First-principles data

r2SCAN+rVV10, against HSE06's band edges predicts that a N_O center in BeK2O2 (P21/c) has a donor ionization energy of 4.44 eV, a dopant acceptor level above the valence band maximum of 2.20 eV and an ionisation energy of the defect's deepest level with respect to the closer band edge of 2.20 eV.
vdW-DF-cx predicts that RhTeBr (P-3m1) has a magnetic moment of 0.0 μB/atom.
r2SCAN+rVV10 gives Pt2Ba (P6/mmm) a formation enthalpy of -0.8 eV per atom.
learned potential, on a structure that it relaxed and DFT didn't predicts that the (001) surface of W2B (I4/mcm) has a H adsorption energy from a machine-learned potential (structure relaxed with the same potential) of -0.89 eV, an E_ads(CH3) from MLIP relaxation of -0.23 eV and an adsorption energy difference E_ads(H) − E_ads(CH3) from MLIP relaxations of -0.66 eV.
DFT-r2SCAN predicts that Ca6GaSbO2 (Fm-3m) has a magnetic moment of 0.0 μB/atom.
The DFT code (rVV10) predicts that MOF-74(Zn) with 2 out of 6 Zn atoms replaced by Mn and N on the aromatic rings has an energy released on binding PH3 of 68.8 kJ/mol, an energy released on binding CO2 of 42.3 kJ/mol, a largest cavity diameter of 11.2 Å and a maximum diameter of a sphere that can diffuse through of 10 Å.
HSE (33% exact exchange) defect energies in mass action predicts that ZnTe grown at 1000 °C and anion share 0.37 with As and S doping concentrations of 10^19.42 and 10^20.7 cm⁻³ has a log₁₀(p/cm⁻³) of 19.42, a common logarithm of the compensating charge per cubic centimetre of 16.98 and a dopant chemical potential relative to saturation of -0.0934 eV.
embedded-cluster CASCI(3,5) on r2SCAN orbitals predicts that Cs2NaInBr6 doped with trivalent chromium at an applied pressure of 1.5 GPa has an energy of the ²E state of 1.675 eV, an E_Stokes(⁴T_2) of 0.272 eV and an emission energy of 0.9641 eV.